First-principles data

Formula  Space group  System  Method  Result
Ba4CaMg3  Pmmm, #47  -  r2SCAN with the coupling to phonons  r2SCAN electronic specific heat coefficient γ, including any spin-orbit correction 24.16 mJ/(mol K²)
PaSc3Os4  P4/mmm, #123  -  Eliashberg theory (on r2SCAN's linear response, with PBEsol's spin-orbit correction)  r2SCAN electronic specific heat coefficient γ, including any spin-orbit correction 7.49 mJ/(mol K²); anisotropic Eliashberg Tc with the r2SCAN functional (incl. SOC correction, if any) 0.0 K; electron-phonon mass enhancement parameter λ 0.19; Tc (isotropic Migdal–Eliashberg) 0.0 K; λ × mean-squared phonon energy from r2SCAN (SOC correction included, if any) 55 meV²; α²F-weighted log-average phonon energy from r2SCAN, including any correction for SOC 13.7 meV
La4Ga2Sn5  P2/m, #10  -  Eliashberg theory (on r2SCAN's linear response, with PBEsol's spin-orbit correction)  r2SCAN electronic specific heat coefficient γ, including any spin-orbit correction 10.71 mJ/(mol K²); anisotropic Eliashberg Tc with the r2SCAN functional (incl. SOC correction, if any) 0.1 K; electron-phonon mass enhancement parameter λ 0.38; Tc (isotropic Migdal–Eliashberg) 0.0 K; λ × mean-squared phonon energy from r2SCAN (SOC correction included, if any) 42 meV²; α²F-weighted log-average phonon energy from r2SCAN, including any correction for SOC 7.8 meV
Ta5Se2  I4/mmm  -  Eliashberg theory (on r2SCAN's linear response, with PBEsol's spin-orbit correction)  r2SCAN electronic specific heat coefficient γ, including any spin-orbit correction 21.14 mJ/(mol K²); anisotropic Eliashberg Tc with the r2SCAN functional (incl. SOC correction, if any) 6.0 K; electron-phonon mass enhancement parameter λ 0.78; Tc (isotropic Migdal–Eliashberg) 4.5 K; relative spread of the superconducting gap over the Fermi surface (r2SCAN, with any SOC correction) 73 %; clean-limit London penetration depth (r2SCAN, with any spin-orbit correction) 80 nm
YOsSi  Pnma  -  Eliashberg theory (on r2SCAN's linear response, with PBEsol's spin-orbit correction)  r2SCAN electronic specific heat coefficient γ, including any spin-orbit correction 12.71 mJ/(mol K²); anisotropic Eliashberg Tc with the r2SCAN functional (incl. SOC correction, if any) 6.7 K; electron-phonon mass enhancement parameter λ 0.78; Tc (isotropic Migdal–Eliashberg) 6.2 K; relative spread of the superconducting gap over the Fermi surface (r2SCAN, with any SOC correction) 13 %; clean-limit London penetration depth (r2SCAN, with any spin-orbit correction) 99 nm
YZr4N4  C2/m, #12  spin-orbit: if heavy  r2SCAN with the coupling to phonons  r2SCAN electronic specific heat coefficient γ, including any spin-orbit correction 16.38 mJ/(mol K²)
ScTaOs2  Fm-3m, #225  -  Eliashberg theory (on r2SCAN's linear response, with PBEsol's spin-orbit correction)  r2SCAN electronic specific heat coefficient γ, including any spin-orbit correction 0.82 mJ/(mol K²); anisotropic Eliashberg Tc with the r2SCAN functional (incl. SOC correction, if any) 0.0 K; electron-phonon mass enhancement parameter λ 0.05; Tc (iso. Eliashberg, r2SCAN, incl. any SOC correction) 0.0 K; λ × mean-squared phonon energy from r2SCAN (SOC correction included, if any) 26 meV²; logarithmically averaged phonon energy ħω_log 19.7 meV
Li4BaPd2  P42/mnm, #136  -  r2SCAN with the coupling to phonons  r2SCAN electronic specific heat coefficient γ, including any spin-orbit correction 6.91 mJ/(mol K²)